Calculated properties

monoclinic K2NaAlO3 (space group #12) by DFT-r2SCAN → decomposition energy (negative if stable) 32 meV/atom, cohesion energy 4.31 eV/atom
orthorhombic Ti2VO5 (space group #63) by r2SCAN+U → decomposition energy (negative if stable) 31 meV/atom, DOS at the Fermi level 0.13 per eV per atom